Computed values

r2SCAN run on Ti4GaC5 [P3m1] finished: density = 5.03 g/cm³, energy above competing phases = 299 meV/atom, cohesive energy = 6.45 eV/atom, states at Fermi level = 0.24 per eV per atom
r²SCAN+rVV10 with HSE06 band edges run on cubic YN (100)/ferroelectric orthorhombic ZrO2 (110) heterojunction, fit 2 finished: valence offset (film less substrate) = 2.31 eV, conduction offset (film less substrate) = -2.13 eV
r2SCAN run on Sc3P [No. 62], (010) surface plane finished: surface energy = 1.57 J/m²
r²SCAN+rVV10 with HSE06 band edges run on tetragonal MoO2 (100) contact on rhombohedral Al2O3 (0001) (remark: this method failed a lab check: a barrier's change between two metals on one substrate) finished: electron barrier = 6.59 eV, hole barrier = 1.61 eV
r²SCAN+rVV10 run on hexagonal GaN (11-20)/tetragonal ZnGa2S4 (100) finished: work of separation = 0.420 J/m², shortest distance across = 2.43 Å, interface dipole = 0.801 eV
a dielectric-dependent hybrid with spin–orbit coupling run on PbZr0.25Ti0.75O3/NaTa0.5Sb0.5O3 on Ba0.5Pb0.5TiO3(001) finished: hole barrier from the first layer into the second = 1.51 eV, calculated first layer's gap = 2.49 eV, calculated second layer's gap = 4.85 eV
r²SCAN+rVV10 with HSE06 band edges run on β-PbF2 (111)/orthorhombic Ag5SbS4 (110) heterojunction finished: valence offset (film less substrate) = -1.87 eV, conduction offset (film less substrate) = 2.08 eV
r2SCAN run on Pt on a GaSb (110) substrate finished: interface energy = -1.54 J/m²
r²SCAN+rVV10 run on Pnma Ni2Si(001) on P63/mmc K3Sb(10-11) (remark: this method failed a lab check: work of separation) finished: work of separation = 1.19 J/m²
r²SCAN+rVV10 with HSE06 band edges run on cubic CsF (100)/trigonal BeF2 (10-11) heterojunction finished: valence offset (film less substrate) = 4.29 eV, conduction offset (film less substrate) = 0.575 eV
r2SCAN run on TiTaC2 [No. 166] finished: density = 9.86 g/cm³, energy above competing phases = 10 meV/atom, cohesive energy = 7.86 eV/atom, states at Fermi level = 0.28 per eV per atom
r2SCAN run on Ta3GeC2 [P63/mmc] finished: calculated band gap = 0.00 eV
r2SCAN run on LaRuSi [No. 129] finished: net magnetic moment = 0.00 μB per atom
r²SCAN+rVV10 run on tetragonal Ta2Ni (101)/cubic CaO (100) finished: shortest distance across = 2.10 Å, interface dipole = 3.54 eV
r2SCAN run on Nb2PS [No. 25], partner: Al(001), face: (0 1 1) finished: work of adhesion to Al(001) by r2SCAN = 3.21 J/m²
HSE06 with r²SCAN's spin-orbit shift run on MoO3/HfNBr vdW heterojunction (remark: unreliable, as it has next to no gap) finished: calculated lower sheet's gap = 2.97 eV, calculated upper sheet's gap = 3.04 eV